DFT results

Q: What does r2SCAN+rVV10 give for a single K atom adsorbed on a suspended 2H-MoS2 monolayer (remark: a shallow level, mostly set by the cell's size; depends on the cell's size; such values missed their lab check)?
A: The transition level ε(0/+) measured from the VBM is 1.40 eV, the transition level ε(0/+) measured down from the CBM is 0.36 eV and the absolute (+1/0) transition level (vacuum level = 0) is -4.76 eV.

Task: estimate the HSE06 ΔSCF on r2SCAN geometries result for an In atom (with a share of the trapped electrons; neighbours O at 2.22, 2.28, 2.34, 2.40 and 2.43 Å; nearest metal In at 3.03 Å; 2.95 Å from the defect) at interstitial H (charge -1; as a hydroxyl; nearest metals In at 2.6 Å, In at 2.7 Å, In at 2.9 Å, Ga at 3.1 Å and In at 3.3 Å) in amorphous InGaZnO4 of low density (5.53 g/cm³) (remark: not checked against measurements; a learned potential made the glass; metals trap two of the electrons, and in HSE06 such forms are almost never as stable as charge +1; without the cell's charged background, about 0.2 eV higher per unit of positive charge).
Answer: XPS chemical shift ΔEb of the In 3d level relative to its mean in the defect-free film -0.48 eV

Task: estimate the r2SCAN on HSE06 geometries result for a vacancy–F defect pair (Va_Al–F_O) in corundum (Al2O3) (charge -1, spin 1/2, about C1 symmetry, nucleus: Al with 6 O at 1.75 to 2.08 Å, 1.94 Å from the atom with the most spin) (remark: the isotropic part lacks core polarization).
Answer: ²⁷Al isotropic hyperfine coupling constant -14.4 MHz and ²⁷Al dipolar hyperfine coupling b (A∥ = a_iso + 2b) 1.02 MHz

Q: What does rev-vdW-DF2 give for the reaction Al(CH3)3* → Al(CH3)2* + CH3* on Al-terminated θ-CuAl2(001) precovered with 2.2 dmap per nm² (1.83 nm² cell, dmap: 1-dimethylamino-2-propoxide) (remark: the surface itself rearranges; the layer rearranges into a higher form than its reference, and a lower one may exist; getting through the layer probably has a higher barrier)?
A: The dTS(Al-C), breaking bond is 2.52 Å, the abs(ν_imag) at the TS, rigid slab is 110 cm⁻¹, the net Bader charge of the adsorbate at the transition state is -0.87 e and the ZPE difference between transition state and initial state is -0.04 eV.

Q: What does rev-vdW-DF2 on r2SCAN+rVV10 geometries give for the reaction P-O + NH3 → P-NH2 + H-O of one molecule with one P-O bond in phosphosilicate glass with one P to eight Si (modelled as Si32P4O74) (at one 1.59 Å bond picked for a low transition state, with the attacked P bonded to 4 O, and the leaving O to 2 P at an angle of 132° to the bond) (remark: barely checked against measurements; the glass is a bond-switching model; probably about 0.2 eV too low, to judge by coupled cluster on molecules; the highest of 2 saddles; a higher saddle may lie on the way)?
A: The ΔE‡ (relative to the separated gas molecule and glass) is 0.92 eV and the activation energy relative to the molecule's lowest-energy state next to the bond is 1.17 eV.

Task: estimate the harmonic transition-state theory on rev-vdW-DF2 result for the reaction Ti(N(CH3)2)2Cl2* → Ti(CH3NCH2)(N(CH3)2)Cl2* + H* on N/Ti-terminated TiN(100) (remark: this method missed its lab check on barriers; the barrier may be too low, as DFT didn't follow the whole path).
Answer: log10 k_fwd (s⁻¹) at 200 °C -2.7, log10 k_fwd (s⁻¹) at 300 °C 0.2, log10 k_fwd (s⁻¹) at 400 °C 2.3, log10(k_rev/s⁻¹) at 300 °C, per site at unit coverages 7.4 and log₁₀ of the surface reaction probability per collision from the gas phase at 300 °C 0.0

Q: What does r2SCAN+rVV10 give for wurtzite GaN alloyed with Sb at 33.3% of the cation sites (stress-free, one quasi-random Ga32Sb16N48 cell)?
A: The effective coordination number (ECN) of Ga is 3.9, the average bond length of Ga is 1.972 Å, the effective coordination number (ECN) of Sb is 3.2, the average bond length of Sb is 2.126 Å, the effective coordination number (ECN) of N is 3.6 and the average bond length of N is 1.999 Å.

Task: estimate the HSE06 on r2SCAN geometries result for a Zn atom (bonded to 4 O at 1.96 to 2.12 Å) in amorphous Ga-Zn oxide (Ga:Zn = 1:2) (defect-free, quenched sample 1) (remark: such values missed their lab check; a learned potential made the glass).
Answer: ⁶⁷Zn quadrupole coupling constant (C_Q) 5.2 MHz

Task: estimate the r2SCAN+rVV10 result for a surface O atom (bonded to 3 Mo, and to Hf of the adsorbate; 0.1 Å above the adsorbate-free surface's top heavy atom; one of 2 alike) beside intact adsorbed HfCl4 on Mo(110) with one threefold-site O atom per two top-layer Mo atoms (2×1 periodicity) (coverage 0.89 per nm²) (remark: at best metastable, as a reacted form is lower).
Answer: minimum bond distance r_min(O–Mo) 2.11 Å, largest bonded O–Mo distance 2.14 Å and length of the O-Hf bond to the adsorbed species 2.19 Å

Q: What does transition-state theory on r2SCAN+rVV10 give for MoO2Cl2 adsorbed on a full inhibitor layer of aniline (bound by aniline + OH* → C6H6N* + H2O; 3.4 per nm²), less one molecule per cell, on OH-terminated amorphous SiO2 (4.1 OH nm⁻²) (1.45 nm² cell) (remark: not checked against measurements; one patch of a glass that a learned potential made; the slab has a lower form; with estimated vibrations)?
A: The Ea(molecular desorption, 400 °C) in the Arrhenius rate law is 0.61 eV, the log10 of the pre-exponential factor for molecular desorption in s⁻¹ at 400 °C is 17.3, the base-10 logarithm of the rate constant for desorption of the intact molecule in s⁻¹ at 250 °C is 11.4 and the base-10 logarithm of the rate constant for desorption of the intact molecule in s⁻¹ at 400 °C is 12.7.

Task: estimate the DFT (r2SCAN) result for the Σ5 (310)[001] symmetric tilt grain boundary in diamond-cubic C (remark: not checked against measurements).
Answer: W_sep referenced to bulk-cut surfaces after relaxation 11.23 J m⁻² and single-crystal cleavage work parallel to the boundary planes 13.92 J m⁻²

Q: What does r2SCAN ΔSCF on r2SCAN+rVV10 geometries give for a C atom (bonded to H, N and C; one of 2 alike) of intact adsorbed pyridine on clean p(2×2)-reconstructed Si0.5Ge0.5(100) surface with asymmetric dimers (coverage 0.82 per nm²) (remark: not checked against measurements; one random arrangement of the alloy; less sure, as electrons probably drifted into a level that the hole pulls down)?
A: The core-level C 1s binding-energy shift (relative to C bonded to H, N and C in gaseous pyridine) is -0.48 eV and the final-state (screening) part of the C 1s shift (relative to C bonded to H, N and C in gaseous pyridine) is -2.67 eV.